[r2SCAN-D4//ωB97X-D3(BJ)] the gas-phase oxidative addition MoBr4 + CH3CH2I → Mo(C2H5)Br4I (remark: the same calculation in ωB97M-V missed its lab check on transition metals' reaction enthalpies): heat of reaction ΔH at 298 K = 92.4 kJ/mol
[ωB97M-V//ωB97X-D3(BJ)] the gas-phase reaction CoCp2 + SiCl(OSiH3)3 → CoCpCl + Si(OSiH3)3(cyclo[CHCHCHCHCH]), second reactant: a molecular model of a chloride; surface modeled: silica (remark: not checked against measurements): heat of reaction ΔH at 298 K = 60.4 kJ/mol, Gibbs free energy of reaction at 100 °C and 1 bar = 55.7 kJ/mol, Gibbs free energy of reaction at 200 °C and 1 bar = 54.1 kJ/mol, Gibbs free energy of reaction at 300 °C and 1 bar = 52.5 kJ/mol, Gibbs free energy of reaction at 400 °C and 1 bar = 50.9 kJ/mol
[r2SCAN-D4//ωB97X-D3(BJ)] gas-phase insertion Mo((CH3)3CN)2Cl2 + SiCl2 → Mo((CH3)3CN)2(SiCl3)Cl (remark: the same calculation in ωB97M-V missed its lab check on transition metals' reaction enthalpies): heat of reaction ΔH at 298 K = -160.6 kJ/mol
[PW6B95-D3(BJ)//ωB97X-D3(BJ)] gas-phase ligand exchange Ti(N(CH3)2)2Cl2 + Zn(C2H5)2 → Ti(N(CH3)2)2(C2H5)Cl + Zn(C2H5)Cl (remark: not checked against measurements): heat of reaction ΔH at 298 K = 25.6 kJ/mol
[CCSD(T)//ωB97X-D3(BJ)] reaction of SiH(CH3)3 with PH3 to form CH3Si(CH3)2PH2 and H2 in the gas phase: heat of reaction ΔH at 298 K = -9.7 kJ/mol
[PBE0-D3(BJ)//ωB97X-D3(BJ)] gas-phase ligand exchange between NbF5 and In(CH3)3 to form Nb(CH3)F4 and In(CH3)2F (remark: not checked against measurements): heat of reaction ΔH at 298 K = 37.9 kJ/mol
[PBE0-D3(BJ)//ωB97X-D3(BJ)] the gas-phase protolysis AlH(CH3)2 + (CH3)3CNH2 → AlH((CH3)3CNH)(CH3) + CH4: heat of reaction ΔH at 298 K = -96.1 kJ/mol
[CCSD(T)//ωB97X-D3(BJ)] gas-phase ligand exchange between Sn(CH3)4 and Si2H6 to form SnH(CH3)3 and CH3SiH2SiH3 (remark: not checked against measurements): heat of reaction ΔH at 298 K = -8.3 kJ/mol
[CCSD(T)//ωB97X-D3(BJ)] gas-phase ligand exchange between BBr3 and SiH(CH3)3 to form BHBr2 and SiBr(CH3)3 (remark: not checked against measurements): heat of reaction ΔH at 298 K = -47.8 kJ/mol
[PBE0-D3(BJ)//ωB97X-D3(BJ)] the gas-phase silylation Sb(N(CH3)2)3 + Si2H6 → Sb(N(CH3)2)2(SiH3) + SiH3N(CH3)2 (remark: not checked against measurements): heat of reaction ΔH at 298 K = -43.5 kJ/mol
[ωB97M-V//ωB97X-D3(BJ)] homogeneous gas reaction AlH(CH3)2 + CF3 → Al(CH3)2 + CHF3 (abstraction route): heat of reaction ΔH at 298 K = -81.7 kJ/mol, Gibbs free energy of reaction at 100 °C and 1 bar = -77.6 kJ/mol, Gibbs free energy of reaction at 200 °C and 1 bar = -76.4 kJ/mol, Gibbs free energy of reaction at 300 °C and 1 bar = -75.0 kJ/mol, Gibbs free energy of reaction at 400 °C and 1 bar = -73.6 kJ/mol
[r2SCAN-D4//ωB97X-D3(BJ)] gas-phase N2H4 oxidative addition to Ir(Me-amd)(CO)2 (product Ir(Me-amd)(NH2)2(CO)2), Me-amd: N,N'-dimethylacetamidinate (remark: the same calculation in ωB97M-V missed its lab check on transition metals' reaction enthalpies): heat of reaction ΔH at 298 K = -71.2 kJ/mol